Relaxed structures from a DFT study of these cases:
- an O vacancy with added NH near the interface of amorphous HfO2 on monolayer WSe2
- an O vacancy near the interface of amorphous HfO2 on monolayer WSe2

They can include metastable forms and reference structures, such as a clean host or a free molecule. Learned potentials proposed many of the starting structures, and made any amorphous part.

A periodic cell (H9Hf50NO103Se32W16, charge -1, net moment 1 μB), relaxed in r2SCAN+rVV10:
211
Lattice="13.1978 0 0 0 11.4296 0 0 0 20.1295" pbc="T T T"
Se 5.32 0.683 1.498
Se 6.964 3.493 1.527
Se 10.32 3.492 1.535
Se 5.283 6.369 1.54
Se 8.642 6.389 1.511
Se 10.316 9.229 1.548
Se 2.026 0.614 1.627
Se 8.645 0.634 1.55
Se 11.959 0.654 1.562
Se 0.385 3.492 1.571
Se 3.649 3.461 1.599
Se 11.956 6.349 1.563
Se 2.02 6.362 1.589
Se 0.382 9.212 1.58
Se 3.635 9.281 1.619
Se 7.002 9.259 1.552
W 5.332 2.509 3.235
W 11.931 2.546 3.24
W 8.652 2.564 3.181
W 0.374 5.396 3.243
W 3.666 5.398 3.225
W 6.985 5.43 3.164
W 10.285 5.405 3.192
W 5.322 8.292 3.192
W 8.66 8.283 3.197
W 11.932 8.253 3.233
W 10.324 11.121 3.22
W 6.923 11.181 3.215
W 2.004 2.532 3.264
W 2.008 8.262 3.26
W 0.35 11.101 3.271
W 3.767 11.184 3.273
Se 8.64 0.658 4.845
Se 7.017 3.524 4.834
Se 5.338 6.376 4.822
Se 8.627 6.365 4.838
Se 2.035 0.621 4.931
Se 11.92 0.657 4.931
Se 0.36 3.505 4.923
Se 3.663 3.493 4.891
Se 10.264 3.516 4.874
Se 2.017 6.347 4.899
Se 11.907 6.347 4.9
Se 0.365 9.196 4.93
Se 3.698 9.226 4.908
Se 6.987 9.234 4.856
Se 10.282 9.219 4.896
Se 5.403 0.705 5.016
H 5.851 6.669 7.043
H 2.893 5.801 7.072
O 5.385 3.47 7.247
H 8.5 7.067 7.309
H 8.41 0.963 7.384
H 0.375 0.382 7.522
O 3.544 6.119 7.714
O 0.137 10.889 7.718
O 0.955 2.116 7.776
O 11.01 2.531 7.837
O 6.154 6.32 7.896
Hf 5.924 1.734 8.013
O 8.411 7.743 7.997
O 3.997 0.964 8.248
O 2.826 9.406 8.193
N 8.065 1.329 8.28
O 13.119 5.079 8.501
Hf 12.708 3.202 8.631
O 1.049 7.699 8.557
Hf 5 4.721 8.724
O 11.948 8.672 8.922
O 10.694 6.423 9.043
O 6.007 11.19 8.985
Hf 2.402 1.911 9.084
Hf 3 7.545 9.117
Hf 0.666 9.684 9.116
O 3.184 3.813 9.163
Hf 10.021 8.291 9.315
O 5.023 8.552 9.337
Hf 4.071 10.503 9.293
Hf 9.938 2.042 9.359
Hf 6.841 7.492 9.479
O 8.796 3.776 9.612
Hf 12.745 6.724 9.571
O 5.855 2.901 9.656
O 9.9 11.19 9.749
O 2.098 11.419 9.803
O 8.109 9.211 9.852
Hf 7.824 11.239 9.851
O 0.855 2.94 10.248
O 6.501 5.479 10.191
O 4.093 6.079 10.214
O 11.767 1.354 10.296
O 11.334 3.68 10.347
Hf 9.935 5.207 10.607
O 1.645 6.265 10.618
O 2.266 9.06 10.629
O 8.792 7.045 10.725
O 13.073 10.592 10.937
O 8.357 1.478 11.019
Hf 7.295 3.361 11.001
Hf 2.357 4.386 11.007
O 3.191 2.107 11.123
O 13.127 8.046 11.209
O 10.496 8.978 11.233
O 11.581 6.093 11.414
O 4.266 10.777 11.369
Hf 11.18 11.113 11.361
O 6.391 7.853 11.584
O 7.06 10.508 11.693
Hf 12.639 2.665 11.816
Hf 1.718 11.02 11.839
Hf 5.231 6.083 11.9
O 8.858 4.364 12.121
Hf 1.724 7.763 12.142
Hf 8.445 8.761 12.071
O 6.292 1.926 12.29
Hf 4.391 1.302 12.435
O 0.877 4.257 12.395
O 3.759 4.697 12.39
O 6.33 4.457 12.524
O 3.823 7.82 12.464
Hf 5.277 9.384 12.605
O 0.768 1.261 12.666
Hf 11.696 7.676 12.671
O 11.261 1.254 12.754
O 9.368 10.683 12.88
Hf 7.63 0.528 13.124
O 1.368 9.519 13.174
O 2.955 0.18 13.38
O 11.782 3.727 13.354
O 9.733 8.063 13.514
O 0.441 7.118 13.62
O 5.603 11.31 13.629
O 7.145 8.944 13.71
O 11.904 9.552 13.674
O 8.562 2.257 13.774
Hf 7.847 4.232 13.928
O 3.689 2.494 13.992
Hf 0.036 5.066 14.142
O 7.975 6.234 14.101
O 5.226 6.319 14.07
O 11.44 6.211 14.165
Hf 10.531 2.414 14.257
Hf 4.275 4.374 14.436
Hf 1.873 1.545 14.475
O 2.669 5.611 14.597
O 4.792 9.014 14.631
O 0.689 3.145 14.845
Hf 10.219 10.05 14.793
O 6.235 3.88 15.072
O 9.601 4.267 15.141
Hf 6.636 7.548 15.097
Hf 0.333 9.415 15.068
O 7.703 11.363 15.109
Hf 9.746 6.503 15.164
O 10.222 0.667 15.301
Hf 3.492 7.303 15.268
O 1.211 11.256 15.452
Hf 5.623 10.743 15.573
O 2.058 8.612 15.787
O 10.163 8.358 15.944
O 11.924 10.32 16.039
O 11.504 2.609 16.106
O 13.149 5.201 16.164
O 7.949 6.85 16.447
O 5.188 7.118 16.417
O 2.285 2.094 16.485
O 4.219 3.998 16.532
O 6.068 1.144 16.646
O 6.682 9.355 16.592
O 12.889 8.027 16.829
O 4.005 11.084 16.813
Hf 8.304 0.786 16.939
O 8.129 2.867 16.863
Hf 0.242 3.229 16.906
Hf 11.4 0.591 17.143
Hf 6.195 3.406 17.071
O 10.206 5.843 17.096
O 2.945 6.594 17.085
O 9.608 10.611 17.152
Hf 10.091 3.735 17.265
Hf 1.953 0.159 17.416
O 0.084 1.202 17.606
Hf 1.68 8.02 17.842
Hf 10.806 8.92 17.799
Hf 12.373 6.131 17.914
O 9.962 1.694 17.995
O 6.449 5.148 18.042
Hf 3.212 3.132 18.096
O 11.898 4.106 18.174
Hf 4.735 6.489 18.241
Hf 8.167 6.44 18.336
O 1.385 9.965 18.318
Hf 5.088 0.517 18.443
O 1.417 3.792 18.372
O 7.313 0.063 18.54
O 8.873 8.378 18.595
Hf 7.086 9.439 18.559
O 5.227 2.599 18.654
O 11.724 10.565 18.712
O 3.116 1.144 18.791
O 9 4.574 18.922
O 0.801 6.627 18.887
O 11.275 7.422 18.936
O 6.461 7.504 18.903
O 3.6 8.097 18.927
H 12.66 10.451 18.961
O 3.627 4.982 19.145
O 5.255 10.085 19.131
H 4.103 8.928 19.157
H 2.709 5.299 19.261
H 8.491 3.994 19.505

A periodic cell (H9Hf50NO103Se32W16, charge -2), relaxed in r2SCAN+rVV10:
211
Lattice="13.1978 0 0 0 11.4296 0 0 0 20.1295" pbc="T T T"
Se 5.322 0.704 1.366
Se 11.979 0.667 1.548
Se 6.964 3.504 1.531
Se 10.332 3.494 1.527
Se 5.299 6.404 1.52
Se 8.657 6.394 1.479
Se 10.349 9.232 1.53
Se 2.057 0.618 1.636
Se 8.644 0.628 1.564
Se 0.409 3.498 1.564
Se 3.688 3.473 1.609
Se 11.976 6.348 1.558
Se 2.038 6.372 1.58
Se 0.4 9.22 1.567
Se 3.647 9.32 1.623
Se 7.037 9.308 1.556
W 6.994 5.474 3.149
W 5.353 2.411 3.226
W 8.666 2.573 3.173
W 11.95 2.556 3.233
W 0.397 5.398 3.238
W 3.697 5.444 3.217
W 10.292 5.411 3.18
W 2.013 8.271 3.25
W 5.342 8.316 3.176
W 8.715 8.27 3.177
W 11.954 8.259 3.222
W 10.363 11.108 3.21
W 6.824 11.269 3.208
W 2.022 2.544 3.258
W 0.358 11.102 3.262
W 3.867 11.246 3.26
Se 8.646 0.648 4.818
Se 7.014 3.539 4.805
Se 5.362 6.416 4.815
Se 8.641 6.373 4.836
Se 7.023 9.277 4.816
Se 2.071 0.622 4.907
Se 11.936 0.667 4.927
Se 0.381 3.51 4.919
Se 3.704 3.506 4.863
Se 10.274 3.523 4.863
Se 11.923 6.348 4.886
Se 2.038 6.36 4.895
Se 0.383 9.202 4.923
Se 10.308 9.219 4.886
Se 3.718 9.264 4.885
Se 5.426 0.728 5.137
H 2.962 5.859 6.994
H 5.892 6.638 7.027
O 5.389 3.473 7.253
H 8.491 7.098 7.285
H 8.404 0.976 7.369
H 0.376 0.372 7.501
O 3.547 6.118 7.723
O 0.133 10.888 7.727
O 0.953 2.111 7.779
O 11.002 2.536 7.835
O 6.168 6.307 7.898
Hf 5.919 1.72 7.98
O 8.408 7.753 7.995
O 2.819 9.404 8.201
O 3.995 0.962 8.267
N 8.062 1.322 8.275
O 13.112 5.072 8.514
Hf 12.704 3.194 8.626
O 1.044 7.696 8.56
Hf 5.003 4.713 8.724
O 11.945 8.672 8.925
O 10.69 6.422 9.042
O 6.003 11.185 8.988
Hf 2.399 1.908 9.087
Hf 2.996 7.538 9.113
Hf 0.667 9.682 9.115
O 3.184 3.807 9.168
Hf 10.017 8.29 9.31
O 5.021 8.548 9.338
Hf 4.07 10.5 9.296
Hf 9.931 2.04 9.35
Hf 6.838 7.49 9.473
O 8.79 3.773 9.61
Hf 12.741 6.722 9.572
O 5.856 2.898 9.653
O 9.897 11.188 9.744
Hf 7.817 11.239 9.846
O 2.094 11.416 9.809
O 8.107 9.211 9.857
O 0.853 2.938 10.248
O 6.497 5.481 10.197
O 4.086 6.077 10.217
O 11.77 1.351 10.278
O 11.327 3.676 10.349
Hf 9.929 5.204 10.604
O 1.64 6.263 10.619
O 2.262 9.058 10.635
O 8.789 7.044 10.722
O 13.067 10.587 10.938
O 8.352 1.475 11.015
Hf 7.284 3.353 10.995
Hf 2.357 4.386 11.003
O 3.186 2.104 11.129
O 13.124 8.041 11.212
O 10.494 8.977 11.232
O 11.574 6.091 11.414
O 4.268 10.772 11.372
Hf 11.175 11.114 11.351
O 6.389 7.853 11.586
O 7.055 10.507 11.696
Hf 12.635 2.664 11.808
Hf 1.711 11.013 11.842
Hf 5.229 6.082 11.899
O 8.852 4.366 12.118
Hf 1.723 7.759 12.144
Hf 8.442 8.761 12.068
O 6.289 1.919 12.293
Hf 4.388 1.294 12.436
O 0.874 4.254 12.391
O 3.755 4.697 12.388
O 6.322 4.451 12.522
O 3.821 7.818 12.471
Hf 5.279 9.382 12.613
O 0.76 1.256 12.663
O 11.251 1.26 12.733
Hf 11.692 7.673 12.671
O 9.365 10.679 12.879
Hf 7.627 0.522 13.13
O 1.363 9.512 13.175
O 11.779 3.725 13.347
O 2.95 0.174 13.379
O 9.729 8.058 13.512
O 0.438 7.113 13.62
O 5.6 11.306 13.641
O 7.148 8.941 13.713
O 11.902 9.544 13.682
O 8.56 2.254 13.768
Hf 7.843 4.229 13.923
O 3.685 2.489 13.99
Hf 0.031 5.062 14.137
O 7.97 6.23 14.105
O 5.227 6.315 14.074
Hf 10.528 2.413 14.249
O 11.436 6.206 14.161
Hf 4.275 4.369 14.432
Hf 1.868 1.54 14.472
O 2.668 5.607 14.592
O 4.797 9.009 14.636
O 0.682 3.139 14.837
Hf 10.214 10.042 14.795
O 6.232 3.869 15.066
O 9.596 4.262 15.134
Hf 6.64 7.55 15.109
Hf 0.33 9.401 15.076
O 7.706 11.368 15.112
Hf 9.743 6.495 15.165
O 10.252 0.657 15.273
Hf 3.497 7.296 15.266
O 1.2 11.252 15.446
Hf 5.62 10.74 15.59
O 2.068 8.61 15.779
O 10.164 8.347 15.943
O 11.498 2.61 16.099
O 11.921 10.299 16.052
O 13.147 5.194 16.156
O 5.189 7.117 16.422
O 2.278 2.093 16.477
O 4.216 3.995 16.523
O 7.952 6.842 16.453
O 6.691 9.354 16.598
O 6.067 1.134 16.661
O 12.905 8.012 16.81
O 3.993 11.084 16.806
O 8.125 2.861 16.856
Hf 0.24 3.222 16.9
Hf 8.293 0.779 16.953
Hf 11.4 0.589 17.127
Hf 6.193 3.406 17.069
O 10.211 5.832 17.089
O 2.947 6.587 17.08
O 9.604 10.609 17.122
Hf 10.087 3.729 17.262
Hf 1.959 0.152 17.408
O 0.079 1.199 17.596
Hf 1.683 8.012 17.838
Hf 10.798 8.92 17.798
Hf 12.375 6.123 17.907
O 9.958 1.683 17.983
O 6.447 5.147 18.036
Hf 3.208 3.133 18.093
O 11.896 4.098 18.167
Hf 4.734 6.487 18.249
Hf 8.167 6.437 18.349
O 1.385 9.958 18.3
O 1.413 3.797 18.359
Hf 5.086 0.521 18.472
O 7.314 0.057 18.555
O 5.218 2.61 18.642
O 8.874 8.379 18.582
Hf 7.079 9.436 18.586
O 11.698 10.574 18.71
O 3.109 1.148 18.781
O 8.997 4.565 18.913
O 0.8 6.621 18.877
O 11.278 7.419 18.919
O 6.464 7.498 18.901
O 3.591 8.086 18.929
H 12.62 10.472 19.004
O 3.628 4.977 19.139
O 5.236 10.064 19.088
H 4.091 8.919 19.161
H 2.716 5.296 19.289
H 8.511 3.998 19.53

A periodic cell (H9Hf50NO103Se32W16), relaxed in r2SCAN+rVV10:
211
Lattice="13.1978 0 0 0 11.4296 0 0 0 20.1295" pbc="T T T"
Se 8.66 0.654 1.52
Se 6.971 3.507 1.508
Se 10.324 3.505 1.522
Se 5.285 6.373 1.536
Se 8.645 6.395 1.508
Se 11.958 6.365 1.548
Se 10.314 9.237 1.54
Se 7.002 9.256 1.537
Se 2.015 0.642 1.599
Se 5.311 0.678 1.577
Se 11.959 0.659 1.563
Se 0.385 3.507 1.56
Se 3.647 3.481 1.581
Se 2.017 6.381 1.579
Se 0.388 9.23 1.571
Se 3.644 9.272 1.593
W 5.335 2.586 3.224
W 8.651 2.573 3.168
W 11.933 2.561 3.229
W 0.37 5.411 3.231
W 3.656 5.405 3.216
W 6.986 5.424 3.157
W 10.293 5.415 3.182
W 5.327 8.302 3.185
W 8.649 8.294 3.189
W 11.937 8.266 3.223
W 10.302 11.136 3.21
W 7.002 11.154 3.2
W 2.01 2.547 3.255
W 2.028 8.284 3.251
W 0.378 11.124 3.262
W 3.676 11.146 3.269
Se 8.653 0.679 4.844
Se 7.025 3.541 4.831
Se 5.336 6.378 4.809
Se 8.63 6.371 4.824
Se 2.022 0.649 4.94
Se 5.374 0.691 4.905
Se 11.92 0.663 4.909
Se 0.36 3.52 4.911
Se 3.662 3.513 4.892
Se 10.267 3.527 4.865
Se 2.012 6.364 4.888
Se 11.911 6.361 4.892
Se 0.371 9.212 4.92
Se 3.702 9.221 4.91
Se 6.991 9.237 4.854
Se 10.283 9.23 4.882
H 5.79 6.71 7.046
O 5.403 3.459 7.232
H 2.8 5.703 7.186
H 8.499 7.025 7.32
H 8.404 0.933 7.38
H 0.366 0.379 7.524
O 3.526 6.1 7.685
O 0.134 10.878 7.689
O 0.947 2.112 7.754
O 11.007 2.522 7.818
O 6.121 6.336 7.876
O 8.407 7.724 7.983
Hf 5.918 1.744 8.054
O 3.99 0.96 8.219
O 2.831 9.399 8.163
N 8.055 1.328 8.261
O 13.12 5.076 8.467
O 1.049 7.695 8.536
Hf 12.703 3.202 8.617
Hf 4.992 4.727 8.707
O 11.945 8.664 8.901
O 10.693 6.414 9.024
O 6.001 11.189 8.98
Hf 2.395 1.907 9.065
O 3.179 3.811 9.136
Hf 2.998 7.545 9.102
Hf 0.658 9.678 9.1
Hf 9.937 2.039 9.346
Hf 10.019 8.281 9.302
O 5.018 8.55 9.322
Hf 4.063 10.498 9.275
Hf 6.836 7.489 9.468
O 8.793 3.773 9.597
Hf 12.746 6.716 9.552
O 5.835 2.9 9.663
O 9.898 11.194 9.734
O 8.108 9.204 9.83
Hf 7.825 11.23 9.841
O 2.093 11.414 9.778
O 0.852 2.938 10.229
O 6.498 5.472 10.164
O 4.091 6.074 10.196
O 11.761 1.354 10.288
O 11.335 3.679 10.325
Hf 9.937 5.204 10.593
O 1.643 6.259 10.597
O 2.27 9.053 10.599
O 8.793 7.04 10.714
O 13.075 10.592 10.918
O 8.353 1.477 11.004
Hf 7.301 3.367 10.997
Hf 2.356 4.381 10.992
O 3.186 2.101 11.1
O 13.129 8.046 11.185
O 10.496 8.976 11.215
Hf 11.181 11.109 11.349
O 11.584 6.092 11.396
O 4.254 10.776 11.352
O 6.39 7.849 11.566
O 7.06 10.505 11.673
Hf 12.639 2.662 11.804
Hf 1.723 11.024 11.821
Hf 5.227 6.08 11.885
O 8.861 4.357 12.108
Hf 1.722 7.762 12.121
Hf 8.445 8.757 12.057
O 6.292 1.932 12.28
Hf 4.39 1.306 12.42
O 0.879 4.254 12.38
O 3.759 4.692 12.374
O 3.821 7.816 12.44
O 6.337 4.465 12.509
O 0.77 1.262 12.649
Hf 5.272 9.382 12.581
O 11.266 1.247 12.749
Hf 11.697 7.675 12.651
O 9.368 10.683 12.862
Hf 7.63 0.529 13.105
O 1.371 9.521 13.152
O 11.783 3.726 13.34
O 2.956 0.183 13.365
O 9.735 8.066 13.499
O 0.442 7.12 13.601
O 5.602 11.31 13.601
O 7.141 8.944 13.691
O 11.904 9.556 13.651
O 8.563 2.257 13.762
Hf 7.849 4.231 13.919
O 3.688 2.496 13.978
Hf 0.037 5.067 14.128
O 7.978 6.234 14.083
O 11.441 6.213 14.148
O 5.221 6.319 14.051
Hf 10.533 2.412 14.245
Hf 4.271 4.375 14.424
Hf 1.873 1.548 14.459
O 2.666 5.612 14.584
O 4.786 9.014 14.607
O 0.69 3.148 14.835
Hf 10.223 10.051 14.772
Hf 0.334 9.422 15.044
O 6.233 3.887 15.06
O 9.604 4.269 15.13
Hf 9.748 6.507 15.147
Hf 6.632 7.544 15.07
O 7.698 11.357 15.088
O 10.204 0.67 15.301
Hf 3.486 7.306 15.251
O 1.213 11.257 15.438
Hf 5.622 10.743 15.54
O 2.05 8.613 15.774
O 10.162 8.364 15.928
O 11.923 10.328 16.017
O 11.506 2.607 16.095
O 13.149 5.205 16.152
O 7.945 6.857 16.426
O 5.185 7.12 16.396
O 2.287 2.093 16.474
O 4.219 3.999 16.522
O 6.064 1.148 16.615
O 6.674 9.356 16.57
O 12.881 8.033 16.826
O 4.008 11.079 16.794
Hf 8.308 0.788 16.911
O 8.129 2.87 16.851
Hf 0.241 3.234 16.894
Hf 11.398 0.591 17.135
Hf 6.194 3.403 17.055
O 10.2 5.851 17.087
O 2.943 6.599 17.073
O 9.606 10.611 17.158
Hf 10.093 3.736 17.251
Hf 1.945 0.161 17.402
O 0.084 1.202 17.597
Hf 1.677 8.023 17.828
Hf 10.808 8.92 17.783
Hf 12.37 6.137 17.901
O 9.962 1.699 17.986
O 6.448 5.148 18.03
Hf 3.213 3.129 18.081
O 11.897 4.112 18.163
Hf 4.736 6.491 18.218
Hf 8.168 6.441 18.308
O 1.385 9.968 18.316
Hf 5.085 0.511 18.4
O 1.419 3.785 18.367
O 7.308 0.068 18.515
Hf 7.091 9.442 18.523
O 5.231 2.587 18.646
O 8.871 8.378 18.588
O 11.738 10.559 18.699
O 3.118 1.138 18.78
O 8.999 4.578 18.913
O 0.801 6.63 18.878
O 11.273 7.425 18.933
O 6.46 7.509 18.889
O 3.605 8.1 18.918
H 12.683 10.437 18.916
O 3.626 4.986 19.133
H 4.111 8.932 19.135
O 5.267 10.099 19.142
H 2.703 5.302 19.222
H 8.464 3.988 19.462

A periodic cell (H9Hf50NO103Se32W16), relaxed in r2SCAN+rVV10:
211
Lattice="13.1978 0 0 0 11.4296 0 0 0 20.1295" pbc="T T T"
Se 8.667 0.667 1.544
Se 6.982 3.519 1.528
Se 10.332 3.518 1.546
Se 8.655 6.411 1.527
Se 2.021 0.659 1.622
Se 5.322 0.69 1.6
Se 11.961 0.673 1.591
Se 0.393 3.521 1.584
Se 3.654 3.493 1.603
Se 2.022 6.396 1.596
Se 5.291 6.388 1.553
Se 11.965 6.383 1.571
Se 0.392 9.247 1.594
Se 3.651 9.286 1.609
Se 7.013 9.273 1.562
Se 10.319 9.256 1.568
W 5.345 2.601 3.245
W 8.66 2.582 3.192
W 3.661 5.42 3.234
W 6.995 5.44 3.172
W 10.301 5.431 3.203
W 5.332 8.318 3.203
W 8.657 8.307 3.215
W 11.943 8.282 3.247
W 7.014 11.174 3.228
W 10.301 11.156 3.241
W 2.018 2.562 3.279
W 11.941 2.576 3.254
W 0.378 5.427 3.253
W 2.035 8.298 3.27
W 0.384 11.139 3.286
W 3.684 11.16 3.287
Se 7.037 3.558 4.846
Se 5.342 6.392 4.821
Se 8.636 6.382 4.844
Se 5.378 0.707 4.928
Se 8.656 0.7 4.894
Se 11.927 0.678 4.935
Se 0.368 3.537 4.936
Se 3.674 3.53 4.915
Se 10.275 3.544 4.886
Se 2.02 6.38 4.908
Se 11.918 6.376 4.914
Se 0.379 9.226 4.943
Se 3.709 9.236 4.928
Se 10.289 9.245 4.909
Se 6.995 9.253 4.877
Se 2.031 0.663 4.961
H 5.761 6.706 7.028
O 5.492 3.477 7.242
H 2.745 5.627 7.267
H 8.49 7.002 7.314
H 0.354 0.35 7.569
O 3.49 6.073 7.694
O 0.092 10.857 7.739
O 0.974 2.074 7.773
O 11.027 2.524 7.79
O 6.088 6.349 7.867
H 6.343 10.229 7.932
O 8.398 7.695 7.982
Hf 5.974 1.791 8.091
O 2.757 9.365 8.181
O 4.102 0.905 8.449
N 7.91 1.372 8.532
O 13.15 5.059 8.461
Hf 12.723 3.189 8.613
O 1.018 7.663 8.55
O 6.063 10.821 8.645
Hf 4.991 4.729 8.717
O 11.926 8.629 8.913
O 10.685 6.378 9.033
Hf 2.406 1.884 9.107
O 3.159 3.787 9.105
Hf 2.95 7.47 9.137
Hf 0.613 9.637 9.133
Hf 9.911 2.018 9.27
Hf 10.002 8.248 9.314
O 4.941 8.462 9.345
Hf 3.981 10.398 9.306
Hf 6.829 7.465 9.475
O 8.825 3.756 9.594
Hf 12.728 6.677 9.569
O 5.768 2.986 9.715
O 9.894 11.13 9.69
O 8.1 9.166 9.833
O 2.062 11.39 9.821
Hf 7.91 11.243 9.873
O 6.485 5.526 10.145
O 0.854 2.898 10.237
O 4.035 5.968 10.24
O 11.694 1.343 10.295
O 11.384 3.696 10.313
Hf 9.947 5.177 10.617
O 1.632 6.252 10.605
O 2.277 9.05 10.613
O 8.799 7.008 10.733
Hf 7.354 3.224 10.967
Hf 2.386 4.357 10.998
O 13.013 10.585 10.95
O 3.174 2.133 11.136
O 8.515 1.392 11.171
O 13.13 8.045 11.184
O 10.482 8.964 11.226
O 4.344 10.771 11.324
O 11.585 6.088 11.411
Hf 11.128 11.12 11.371
O 6.378 7.827 11.574
O 7.067 10.476 11.669
Hf 12.617 2.664 11.802
Hf 1.639 11.02 11.848
Hf 5.246 6.023 11.886
O 8.884 4.279 12.108
Hf 1.719 7.751 12.139
Hf 8.44 8.721 12.061
O 6.305 1.824 12.192
Hf 4.387 1.275 12.411
O 0.878 4.251 12.369
O 6.37 4.386 12.441
O 3.77 4.65 12.408
O 3.812 7.793 12.452
Hf 5.279 9.357 12.589
O 0.749 1.259 12.672
Hf 11.695 7.675 12.664
O 11.265 1.243 12.772
O 9.375 10.647 12.886
Hf 7.654 0.488 13.115
O 1.345 9.504 13.167
O 2.943 0.155 13.335
O 11.787 3.715 13.353
O 9.731 8.037 13.51
O 0.443 7.105 13.607
O 5.607 11.289 13.62
O 7.137 8.922 13.696
O 11.894 9.532 13.688
O 8.524 2.229 13.827
Hf 7.835 4.21 13.897
O 3.709 2.451 13.998
O 5.23 6.27 14.041
Hf 0.048 5.053 14.13
O 7.974 6.212 14.065
O 11.449 6.201 14.156
Hf 10.517 2.406 14.256
Hf 4.246 4.349 14.448
Hf 1.882 1.527 14.468
O 2.647 5.598 14.59
O 4.79 8.982 14.617
O 0.714 3.136 14.84
Hf 10.204 10.035 14.807
O 6.218 3.862 15.046
O 9.597 4.258 15.127
Hf 9.747 6.483 15.143
Hf 6.63 7.51 15.067
Hf 0.322 9.4 15.071
O 7.725 11.293 15.108
O 10.209 0.66 15.315
Hf 3.482 7.289 15.252
O 1.218 11.239 15.445
Hf 5.636 10.712 15.55
O 2.054 8.596 15.782
O 10.16 8.338 15.944
O 11.92 10.31 16.045
O 11.509 2.599 16.097
O 13.153 5.188 16.157
O 7.945 6.823 16.419
O 5.184 7.073 16.387
O 2.295 2.073 16.483
O 4.214 3.986 16.54
O 6.079 1.126 16.609
O 6.67 9.312 16.583
O 12.888 8.017 16.829
O 4.017 11.06 16.799
Hf 8.313 0.774 16.912
O 8.132 2.859 16.862
Hf 0.247 3.22 16.897
Hf 6.196 3.383 17.047
Hf 11.402 0.58 17.148
O 10.201 5.832 17.09
O 2.944 6.581 17.078
O 9.61 10.592 17.16
Hf 10.094 3.723 17.256
Hf 1.95 0.142 17.41
O 0.09 1.187 17.603
Hf 1.683 8.004 17.838
Hf 10.811 8.905 17.794
Hf 12.372 6.119 17.904
O 9.965 1.685 17.994
O 6.451 5.124 18.029
Hf 3.215 3.107 18.096
O 11.901 4.096 18.168
Hf 4.739 6.465 18.219
Hf 8.17 6.419 18.305
O 1.39 9.949 18.322
Hf 5.093 0.49 18.401
O 1.421 3.765 18.375
O 7.313 0.044 18.512
Hf 7.092 9.418 18.531
O 5.241 2.565 18.642
O 8.872 8.355 18.591
O 11.73 10.55 18.718
O 3.126 1.115 18.789
O 9.004 4.565 18.924
O 0.802 6.611 18.883
O 11.278 7.408 18.938
O 6.461 7.485 18.892
O 3.612 8.079 18.923
H 12.671 10.431 18.947
O 3.63 4.967 19.145
H 4.117 8.909 19.148
H 2.708 5.284 19.239
O 5.272 10.084 19.155
H 8.467 3.974 19.469
